DFT results

compound  symmetry  theory  permittivity at 633 nm (ε1)  permittivity at 633 nm (ε2)
Zr6MoAg  I4/mmm  r2SCAN  -3.2  25